Calculated properties

At the HISS level, interstitial O near the interface of Al2O3 on As-terminated In0.5Ga0.5As(001) (0.2 Å into the In0.5Ga0.5As from interface 1, the upper As-terminated (001) face of In0.5Ga0.5As against Al2O3, bonded to 1 Al + 1 As at charge +2, bonded to 1 Al + 1 As at charge 0) (remark: one site in one model; one charge is only metastable; includes a wider rearrangement of the stack; the same calculation in HSE06 missed its lab check) shows a transition level above valence band of In0.5Ga0.5As (+2/+1) of -0.16 eV, a transition level above valence band of In0.5Ga0.5As (+2/0) of -0.10 eV and a transition level above valence band of In0.5Ga0.5As (+1/0) of -0.03 eV. At the TASK level, V_In near the interface of coherently strained In0.5Ga0.5As on InP(001) (2.2 Å from the interface 1 plane, in In0.5Ga0.5As, coordinated to 4 As) (remark: one site in one model; a nearby site is lower; a lower state of another sort isn't counted; the defect moves or rebonds away from this site; the same calculation in HSE06 missed its lab check) shows a transition level above valence band of In0.5Ga0.5As (+1/-3) of 0.42 eV.